DFT results

InB₆As₇ [R3]; GFN1-xTB (tight binding); calculated band gap: 0.92 eV
Mo3Se4 [R-3m], on the lattice of Bi3Se4; r²SCAN+rVV10; calculated band gap: 0.00 eV [experimental value: unstrained Mo3Se4 (Chevrel phase, R-3): band gap = 0 eV (a metal, no gap)]
Ti3Si2O [C2/m]; HSE06 hybrid DFT; calculated band gap: 0.00 eV
Rb₂LiCdF₆ [Fm3̄m], -1% biaxial strain in the (001) plane; GGA-PBEsol; calculated band gap: 0.00 eV
Ba2MnB2O6 [C2/m], spins alternating (110) planes; HSE06 hybrid DFT; calculated band gap: 5.15 eV
Co₄Au₅ [I4/mmm], spins alternating (001) planes; r2SCAN meta-GGA; calculated band gap: 0.00 eV
BaLaS₂Cl [P4/nmm]; HSE06 hybrid DFT; calculated band gap: 0.83 eV
α-cristobalite GeO₂ [P4₁2₁2], +2.4% biaxial strain in the (100) plane, other dimensions held; HSE06 hybrid DFT; calculated band gap: 5.52 eV [experimental value: unstrained GeO2 (rutile, P42/mnm): band gap = 4.6 eV]